{"compound": "amorphous InGaZnO4 (cooled at 3 K/ps)", "system": "Ga atom (neighbours O at 1.84, 1.85, 1.89 and 2.03 Å; nearest metal Ga at 2.73 Å; 1.61 Å from the defect) at an O vacancy (charge +1; the missing O was bonded to 1 In, 1 Ga and 1 Zn; nearest metals Ga at 1.6 Å, Zn at 1.8 Å, In at 2.0 Å, Zn at 3.4 Å and In at 3.4 Å)", "method": "LAK on r2SCAN geometries", "remark": "a learned potential made the glass; this form is never the stable one in HSE06", "s-channel spin population in the atom's projector augmented-wave sphere [electrons]": 0.031, "p spin population ρ_p inside the atom's PAW sphere [electrons]": 0.029, "d contribution to the atomic spin moment inside the PAW sphere [electrons]": 0.007}
{"compound": "the gas-phase dissociative electron attachment e⁻ + TiCpBr2 → TiBr2⁻ + Cp", "method": "r2SCAN-D4//ωB97X-D3(BJ)", "remark": "not checked against measurements; a ground state's spin is unsure", "reaction threshold energy from thermochemistry at 0 K [eV]": 2.49}
{"compound": "adlayer of N* on ScSi(010) (Sc/Si termination, c < a < b)", "system": "cell cross-section 1.16 nm^2", "method": "rev-vdW-DF2", "remark": "not checked against measurements; the surface itself rearranges; lies above a mixture of thinner and denser layers in rev-vdW-DF2; the thin slab's top layer has slid", "average formation energy per adsorbate with respect to N2 gas, 12.0 adsorbates/nm² [eV]": -1.30}
{"compound": "the reaction Ir(Me-amd)(CO)* → Ir(Me-amd)* + CO* on Ir(111)", "system": "Me-amd: N,N'-dimethylacetamidinate", "method": "optB88-vdW//rev-vdW-DF2", "remark": "this method puts whole depositions too far uphill", "reaction energy at infinite separation of the adsorbed species [eV]": 0.02}
{"compound": "Al(CH3)2Cl adsorbed on Al-terminated Al3Ta(110)", "method": "rev-vdW-DF2", "remark": "this method missed its lab check", "adsorption energy (negative values indicate binding) [eV]": -1.51, "reaction energy to form it from solid aluminum and gaseous CH4, HCl and H2 [eV]": -1.37}
{"compound": "wurtzite AlN with In on 8.33% of the cation sites", "system": "(0001) film at -3% biaxial strain, one quasi-random Al44In4N48 cell", "method": "r2SCAN+rVV10", "remark": "not checked against measurements", "a-axis length [angstrom]": 3.044, "c-axis lattice parameter [angstrom]": 5.119}
{"compound": "amorphous oxide with a metal composition of In:Ga:Zn = 4:2:3", "system": "O atom (bonded to 1 Ga and 3 Zn; 3.51 Å from the defect) at interstitial H (charge -1; as a hydroxyl; nearest metals Zn at 2.4 Å, Zn at 2.4 Å, Ga at 2.5 Å, Zn at 2.6 Å and Ga at 2.8 Å)", "method": "HSE06 on r2SCAN geometries", "remark": "such values missed their lab check; a learned potential made the glass; it may ionize in a larger cell; metals trap two of the electrons, and in HSE06 such forms are almost never as stable as charge +1", "electric quadrupole coupling constant C_Q of the O-17 nucleus [MHz]": 3.95}
{"compound": "the reaction Al(CH3)F2* → Al(CH3)F* + F* on Al-terminated γ-TiAl(110)", "method": "r2SCAN+rVV10//rev-vdW-DF2", "remark": "the same calculation in rev-vdW-DF2 missed its lab check; the slab's lower magnetic state isn't used", "forward activation barrier from the adsorbed reactant [eV]": 0.73, "transition-state level on the energy profile, with the gas-phase reactant as zero [eV]": -1.45}
{"compound": "gas-phase reaction MoHCp(CO)3 → MoHCp(CO)2 + CO", "method": "optB88-vdW//PBE0-D3(BJ)", "remark": "the same calculation in ωB97M-V missed its lab check; a ground state's spin is unsure", "heat of reaction, ΔH, at 298 K [kJ mol⁻¹]": 224.5}
{"compound": "initially bare CoSi2(111), ending in a Si-Co-Si trilayer, after adsorbing 24.6 H per nm²", "system": "1.10 nm^2 surface supercell", "method": "r2SCAN+rVV10", "remark": "a rebuilt layer, which a real surface needn't reach; from a provisional projection", "mean H-Si ICOHP (added H bonded to 1 Co and 1 Si) [eV]": -3.64, "mean H-Si bond order ICOBI (added H bonded to 1 Co and 1 Si)": 0.43, "mean H-Co ICOHP (added H bonded to 1 Co and 1 Si) [eV]": -1.83, "mean H-Co bond order ICOBI (added H bonded to 1 Co and 1 Si)": 0.26}
{"compound": "orthorhombic HfZrO4", "space_group": "Cmmm", "system": "In dopant on a Hf site (InHf)", "method": "r2SCAN with HSE06 band edges", "remark": "a further charge may be stable; this method missed its lab check", "most positive stable charge [e]": 0.00, "lower end of the stable charge-state range [e]": -1}
{"compound": "CH3CCH* → CH3CC* + H* on Co(0001)", "method": "RPBE//rev-vdW-DF2", "forward activation barrier from the adsorbed reactant [eV]": 0.99, "transition-state level on the energy profile, with the gas-phase reactant as zero [eV]": -0.76}
{"compound": "amorphous oxide with a metal composition of In:Ga:Zn = 1:1:4", "system": "Zn atom (bonded to 4 O at 1.91 to 2.01 Å), pristine structure from quench run 2", "method": "HSE06 on r2SCAN geometries", "remark": "such values missed their lab check; a learned potential made the glass", "⁶⁷Zn NQCC (C_Q) [MHz]": 16.7}
{"compound": "organosilicate glass (SiCOH) with one methyl group to each Si (modelled as Si22C22O33H66)", "system": "reaction Si-O + NH3 → Si-NH2 + H-O of one molecule with one Si-O bond, at one 1.63 Å bond picked for a low transition state, with the attacked Si bonded to 3 O and 1 C, and the leaving O to 2 Si at an angle of 140° to the bond", "method": "transition-state theory on r2SCAN+rVV10", "remark": "not checked against measurements; the glass is a bond-switching model; other bonds change too; may be several orders of magnitude too high; rough, as the saddle's unstable mode wasn't resolved; no tunnelling or back reaction", "log10 rate coefficient (s⁻¹, molecule already at the bond, 25 °C)": -2.8, "lg r at 25 °C (reaction frequency r per bond in s⁻¹, gas uptake equilibrated at 1 bar)": -13.7}
{"compound": "rhombohedral VF3", "space_group": "R-3c", "method": "rev-vdW-DF2", "remark": "not checked against measurements; open d shells are described poorly without a U", "ΔE_f [eV/atom]": -2.96, "expt.": "formation enthalpy -1297 kJ/mol (298.15 K)"}
{"compound": "wurtzite-type AlN with scandium substituted on 37.5% of the cation sites", "system": "zero stress, single Al30Sc18N48 SQS, lowest-energy unconstrained switching path found, 48 f.u. reversed", "method": "r2SCAN+rVV10", "remark": "not checked against measurements; its saddle is one of uniform reversal", "barrier height for polarization switching [meV per formula unit]": 56.8}
{"compound": "cubic Rh", "space_group": "Fm-3m", "system": "freestanding 1.76 nm thick membrane with (111) surface orientation, made, 8 atomic planes, ordered array of 8 O adatoms per nm² on the upper surface", "method": "r²SCAN", "remark": "magnetic here, unlike the bulk, perhaps spuriously; functionals differ widely on its moments", "maximum atomic magnetic moment [Bohr magnetons]": 0.40, "algebraically smallest magnetic moment on any atom (largest moment defined as positive) [Bohr magnetons]": -0.05, "summed site magnetic moments Σm_i per 17-atom cell [Bohr magnetons]": 1.03}
{"compound": "gaseous B2(OH)4⁺", "system": "doublet, cation of: tetrahydroxydiboron", "method": "ωB97X-D3(BJ)", "remark": "the ion is at best metastable", "B–O bond length [angstrom]": 1.315, "O–H bond length [angstrom]": 0.969, "internuclear separation R(B–B) [angstrom]": 2.084}
{"compound": "glassy Zr2Al2O7", "system": "reaction Al-O + HF → Al-F + H-O of one molecule with one Al-O bond, lowest value found among bonds of this type", "method": "r2SCAN on r2SCAN+rVV10 geometries", "remark": "the same calculation in r2SCAN+rVV10 missed its lab check on reaction energies; a learned potential made the glass; the search is unsure in glasses with a metal; the attacked bond doesn't fully break", "ΔE_r with respect to the isolated gas molecule and the empty glass host (exothermic if < 0) [eV]": -1.14}
{"compound": "gas-phase dissociation Zn(iPr)2⁺ → Zn(iPr)⁺ + iPr", "method": "ωB97M-V//ωB97X-D3(BJ)", "remark": "not checked against measurements", "energy change on dissociation at 0 K [eV]": 1.61}
{"compound": "PSG with a cation fraction P/(P + Si) of 1/9 (model Si32P4O74)", "system": "reaction P-O + NH3 → P-NH2 + H-O of one molecule with one P-O bond, for one 1.56 Å bond taken as typical, with O (linking 1 P and 1 Si at 143°) displaced from the attacked P (4-fold coordinated by O)", "method": "r2SCAN on r2SCAN+rVV10 geometries", "remark": "the same calculation in r2SCAN+rVV10 missed its lab check on reaction energies; the glass is a bond-switching model", "ΔE_r with respect to the isolated gas molecule and the empty glass host (exothermic if < 0) [eV]": 0.21}
{"compound": "the first transition state in the aqueous cleavage of the Si-N bond of Si(OH)2F-NHSiH3 (a cluster model of silicon nitride) by H3PO4", "system": "3 further explicit waters, etchant at 1 mol/L, associative path; at this point: Si-O forms", "method": "B3LYP-D4/C-PCM", "distance between the central Si and the leaving N [angstrom]": 1.705, "modulus of the imaginary frequency ω_i [1/cm]": 117, "internuclear distance of the nascent Si–O bond [angstrom]": 2.276, "entering group–reaction centre–leaving group angle [°]": 81}
{"compound": "trisilylamine adsorbed on hydroxylated rutile SnO2(110), with 4.7 terminal OH and 4.7 bridging OH per nm²", "system": "coverage 0.78 per nm², reacted: split into Si3NH7 (on O) and H2 (unbound), 2 Si-H bonds opened and 1 H-H bond formed", "method": "RPBE-D3//r2SCAN+rVV10", "remark": "not checked against measurements; electrons probably enter the slab's conduction band, so it's sensitive to the cell and method; depends on the slab's thickness; other products may be lower", "reaction energy for chemisorption from the gas, with reaction at the surface (negative = exothermic) [eV]": -2.03}
{"compound": "reactant complex of the gas-phase reaction Hf(CH3O)3Cp + Si(OH)(CH3)(OSiH3)2 → Hf(OSi(CH3)(OSiH3)2)(CH3O)2Cp + CH3OH", "system": "singlet; second reactant: a molecular model of a silanol beside a methyl; surface modeled: a low-k organosilicate", "method": "ωB97M-V//ωB97X-D3(BJ)", "remark": "not checked against measurements", "enthalpy at 298 K with respect to the infinitely separated reactants [kJ mol⁻¹]": -65.4}